formula & system & method & mean Bader net atomic charge on yttrium [e] & mean Bader net atomic charge on hafnium [e] & mean Bader net atomic charge on scandium [e] & mean Bader net atomic charge on oxygen [e] \\
\hline
antipolar orthorhombic (Pbca) HfO2 with Y on 3.12% of the cation sites, Sc on 3.12% of the cation sites and compensating vacancies on 1.56% of the O sites & stress-free, one quasi-random Hf30YScO63 cell & r2SCAN+rVV10 & 2.25 & 2.73 & 2.09 & -1.37 \\